Compound & Space group & Functional & Result \\
\hline
TiP2O7 & P21/c & r²SCAN & m$_e$*[010] 4.2 m0; electron effective mass along c 5.4 m0; electron effective mass m* parallel to the reciprocal axis a* 9.8 m0 \\
Li$_7$N$_2$Cl & R$\bar{3}$m, No. 166 & r²SCAN & m$_n$* parallel to the (001) plane 0.50 m0; electron effective mass along c 0.39 m0 \\
NaBi$_2$FeO$_6$ & R3, No. 146 & r2SCAN+U & m$_n$* parallel to the (001) plane 0.62 m0; electron effective mass along c 0.53 m0 \\
AgPtIO$_6$ & P$\bar{3}$1c, No. 163 & r²SCAN & m$_n$* parallel to the (001) plane 0.71 m0; electron effective mass along c 0.56 m0 \\
C$_{14}$H$_6$Ag$_2$N$_2$NiO$_{10}$ & P$\bar{1}$, No. 2 & r2SCAN+rVV10 & effective electron mass at 13° to the [110] direction 2.2 m0; effective electron mass at 6° to the [10$\bar{1}$] direction 5.7 m0; effective electron mass at 27° to the [1$\bar{1}$1] direction 8.0 m0 \\
Y$_3$CmZr$_4$O$_{14}$ & R$\bar{3}$m, No. 166 & r²SCAN & m$_n$* parallel to the (001) plane 0.74 m0; electron effective mass along c 0.76 m0 \\
K$_2$MgPuSe$_4$ & P2/m, No. 10 & r2SCAN+rVV10 & effective electron mass at 8° to the [10$\bar{1}$] direction 5.5 m0; m$_e$*[010] 13 m0 \\
Nb$_3$P$_6$TeO$_{24}$ & R3, No. 146 & r²SCAN & m$_n$* parallel to the (001) plane 5.2 m0; electron effective mass along c 6.8 m0 \\
TlMgAuSe$_2$ & P2/c, No. 13 & r2SCAN+rVV10 & m$_e$*[010] 0.32 m0; electron effective mass in a direction tilted 4 degrees from the c axis 0.36 m0; conduction-band effective mass 4° off the bc-plane normal 0.87 m0 \\
C$_{15}$H$_{12}$F$_2$N$_4$O & P$\bar{1}$, No. 2 & r2SCAN+rVV10 & effective electron mass at 19° to the [11$\bar{1}$] direction 1.9 m0; m$_e$* (12° from [100]) 5.9 m0; effective electron mass at 17° to the [1$\bar{1}$$\bar{1}$] direction 17 m0 \\
C$_{16}$H$_{12}$N$_2$NiO$_5$ & P$\bar{1}$, No. 2 & r2SCAN+rVV10 & electron effective mass at 20° from the b axis 2.8 m0; m$_e$* (21° from [100]) 6.1 m0 \\
TlSrYCl$_6$ & P$\bar{3}$1c, No. 163 & r2SCAN+rVV10 & m$_n$* parallel to the (001) plane 2.3 m0; electron effective mass along c 1.2 m0 \\
Li4FeAlO6 & C2 & r2SCAN+U & m$_e$*[010] 7.1 m0; m$_e$* (2° from [100]) 9.4 m0; effective electron mass at 2° to the ab-plane normal 22 m0 \\
Cs3K2P4 & C2/m & r2SCAN+rVV10 & electron effective mass in a direction tilted 2 degrees from the c axis 0.41 m0; m$_e$*[010] 2.8 m0; conduction-band effective mass 2° off the bc-plane normal 3.3 m0 \\
NaLaSn$_2$Se$_4$ & P2/m, No. 10 & r2SCAN+rVV10 & m$_e$*[010] 0.30 m0; effective electron mass at 17° to the [101] direction 0.77 m0; effective electron mass at 15° to the [10$\bar{1}$] direction 3.7 m0 \\
Bi$_2$MgTe$_4$ & R$\bar{3}$m, No. 166 & r2SCAN+rVV10 & m$_n$* parallel to the (001) plane 0.25 m0; electron effective mass along c 0.31 m0 \\